Computed values

Sn3CuAu2 [R-3c] by r2SCAN => density ρ 10.41 g/cc, nearest-neighbor distance averaged over all atoms 2.701 angstrom, lattice constant a 7.472 angstrom, cell parameter along the c axis 16.10 angstrom, mean Au-site bond distance (CN = 8) 2.806 angstrom
BeRuSi [I4mm] by r2SCAN => density ρ 6.867 g/cc, nearest-neighbor distance averaged over all atoms 2.440 angstrom, lattice constant a 2.961 angstrom, cell parameter along the c axis 7.621 angstrom, mean Ru-site bond distance (CN = 10) 2.468 angstrom
SbS [C2/m] by rVV10 => density ρ 4.626 g/cc, nearest-neighbor distance averaged over all atoms 2.578 angstrom, lattice constant a 14.06 angstrom, b 3.858 angstrom, cell parameter along the c axis 4.153 angstrom, β angle of the conventional unit cell 101.3 degrees
LaPdPb2 [Cmcm] by r2SCAN => density ρ 9.975 g/cc, nearest-neighbor distance averaged over all atoms 2.890 angstrom, lattice constant a 4.592 angstrom, b 19.75 angstrom, cell parameter along the c axis 4.844 angstrom, average distance from the Pb site to its first coordination shell 2.805 angstrom
Mg3Be2Se2Te3 [Imm2] by PBEsol => density ρ 4.059 g/cc, nearest-neighbor distance averaged over all atoms 2.531 angstrom, lattice constant a 4.097 angstrom, b 4.134 angstrom, cell parameter along the c axis 30.52 angstrom, mean Be-site bond distance (CN = 4) 2.373 angstrom
Sc4BP2 [I4/mmm] by r2SCAN => density ρ 3.195 g/cc, nearest-neighbor distance averaged over all atoms 2.355 angstrom, lattice constant a 4.382 angstrom, cell parameter along the c axis 13.68 angstrom, mean P-site bond distance (CN = 9) 2.967 angstrom
Ta2Co2AlP [I-42d] by HSE06 => density ρ 10.25 g/cc, nearest-neighbor distance averaged over all atoms 2.391 angstrom, lattice constant a 5.575 angstrom, cell parameter along the c axis 11.21 angstrom, mean P-site bond distance (CN = 4) 2.370 angstrom
CuAgSi4N6 [P-6m2] by r²SCAN+rVV10 => density ρ 4.758 g/cc, nearest-neighbor distance averaged over all atoms 1.740 angstrom, lattice constant a 2.932 angstrom, cell parameter along the c axis 34.49 angstrom, mean Si-site bond distance (CN = 2) 1.705 angstrom
Pb2SeTe [Pmn21] by r²SCAN+rVV10 => density ρ 8.072 g/cc, nearest-neighbor distance averaged over all atoms 3.069 angstrom, lattice constant a 4.472 angstrom, b 12.66 angstrom, cell parameter along the c axis 4.514 angstrom, mean Pb-site bond distance (CN = 3) 3.082 angstrom
Pb5S2SeTe2 [R-3m] by r2SCAN => density ρ 7.862 g/cc, nearest-neighbor distance averaged over all atoms 3.084 angstrom, lattice constant a 4.411 angstrom, cell parameter along the c axis 53.95 angstrom, mean Pb-site bond distance (CN = 6) 3.120 angstrom
Ti2NbSiGe5 [C2] by r2SCAN => density ρ 6.858 g/cc, nearest-neighbor distance averaged over all atoms 2.642 angstrom, lattice constant a 4.904 angstrom, b 8.474 angstrom, cell parameter along the c axis 6.758 angstrom, β angle of the conventional unit cell 90.05 degrees
Al3B3N4As2 [P3m1] by r²SCAN+rVV10 => density ρ 3.919 g/cc, nearest-neighbor distance averaged over all atoms 1.762 angstrom, lattice constant a 2.949 angstrom, cell parameter along the c axis 17.96 angstrom, average distance from the As site to its first coordination shell 1.963 angstrom
BeHg3S2Se2 [R3m] by r2SCAN => density ρ 7.001 g/cc, nearest-neighbor distance averaged over all atoms 2.427 angstrom, lattice constant a 4.065 angstrom, cell parameter along the c axis 41.41 angstrom, mean Hg-site bond distance (CN = 4) 2.597 angstrom
C6H4BrN3 [Fdd2] by rVV10 => density ρ 1.977 g/cc, nearest-neighbor distance averaged over all atoms 1.251 angstrom, lattice constant a 14.35 angstrom, b 22.56 angstrom, cell parameter along the c axis 8.218 angstrom, average distance from the Br site to its first coordination shell 2.060 angstrom
W2GaC [P63/mmc] by r2SCAN => density ρ 14.09 g/cc, nearest-neighbor distance averaged over all atoms 2.275 angstrom, lattice constant a 3.058 angstrom, cell parameter along the c axis 13.07 angstrom, mean W-site bond distance (CN = 3) 2.119 angstrom
Ba2AlSiP [P21/m] by r2SCAN => density ρ 3.670 g/cc, nearest-neighbor distance averaged over all atoms 2.669 angstrom, lattice constant a 7.926 angstrom, b 4.353 angstrom, cell parameter along the c axis 9.912 angstrom, β angle of the conventional unit cell 107.3 degrees